According to DFT (PBEsol), the band of the Si-O stretch of OH bonded to Si (mixed with the motion of the slab's own bonds; bend of OH bonded to Si; the higher in wavenumber of 2 such; 2 modes per cell) at the reacting site after the step O-H* + SiMe2(NMe2)2 → O-SiMe2(NMe2)* + HNMe2 on α-cristobalite SiO2(101) with 4.9 single silanols per nm² (1.6 nm² cell) (remark: such values missed their lab check in r2SCAN+rVV10; the product may have lower forms) has an intensity-weighted mean harmonic frequency of 963 cm⁻¹.